Computed values

O interstitial near the amorphous SiO2/amorphous InGaZnO4 interface, 1.7 Å into the amorphous InGaZnO4 from interface 2, bonded to 1 O at charge +2, bonded to 1 Ga + 1 In + 1 Zn at charge -2 | HSE (remark: one site in one model; this method missed its lab check) | A_iso(17O) of the atom with the highest spin population, q = +2: -40.6 MHz